Calculated properties

binary-encounter-Bethe (BEB) theory on Hartree-Fock orbitals with an ωB97M-V threshold predicts that gaseous Al(NCO)2 (name: bis(isocyanato)aluminium) (remark: not checked against measurements) has an electron-impact ionization rate constant (Maxwellian EEDF, Te = 2 eV) of 2.7e-16 m³/s, an electron-impact ionization rate constant (Maxwellian EEDF, Te = 3 eV) of 1.9e-15 m³/s, an electron-impact ionization rate constant (Maxwellian EEDF, Te = 5 eV) of 1.2e-14 m³/s and an electron-impact ionization rate constant (Maxwellian EEDF, Te = 10 eV) of 6.4e-14 m³/s.
DD-PBE0 on HSE06 geometries gives the nitrogen-silicon pair (N_O–Si_Hf) in monoclinic hafnium oxide (charge 0, spin 1/2, on the O site with 4 Hf at a mean 2.20 Å, about C1 symmetry, nucleus: O with 3 Hf at 2.03 to 2.11 Å, 2.62 Å from the atom with the most spin) (remark: this charge is never the stable one) a Fermi contact hyperfine coupling a_iso of ¹⁷O of -3.19 MHz, a ¹⁷O dipolar hyperfine coupling T (A∥ = a_iso + 2T) of -1.98 MHz, a ¹⁷O CQ of -1.17 MHz and a Voronoi spin population of the atom of 0.010 electrons.